DFT results

## K3SbSe4 (R3c), (11-20) surface
r2SCAN+rVV10 results
ionization potential: 4.21 eV

## (010) C₂₄H₂₀O₂N₈S₁₆ surface (P1̄, No. 2)
r2SCAN+rVV10 results
ionization potential: 4.15 eV

## CaPb(BO3)2 (R-3), (10-14) surface
DFT (r2SCAN) results
ionization potential: 6.63 eV

## (101̄) AgScS₂ surface (C2, No. 5)
DFT (r2SCAN) results
ionization potential: 5.54 eV

## (110) NaSrP surface (P4/nmm, No. 129)
DFT (r2SCAN) results
ionization potential: 2.95 eV

## Sr2NiN2 (I4/mmm), (110) surface
DFT (r2SCAN) results
ionization potential: 3.51 eV

## RBBF (RbBe₂(BO₃)F₂) (R32, No. 155), (0001) surface
DFT (r2SCAN) results
ionization potential: 5.81 eV

## (112̄0) LiFeAlH₆ surface (P312, No. 149), no spin
DFT (r2SCAN) results
ionization potential: 5.38 eV

## BaCu2O2 (I41/amd), (100) surface
DFT (r2SCAN) results
ionization potential: 3.41 eV

## Be2CO4 (I-42d), (101) surface
DFT (r2SCAN) results
ionization potential: 5.55 eV

## (010) KLiLa₅MoTc₄O₁₈ surface (Pc, No. 7)
DFT (r2SCAN) results
ionization potential: 3.94 eV

## CaBe4SiP2 (R-3m), (10-14) surface
DFT (r2SCAN) results
ionization potential: 3.47 eV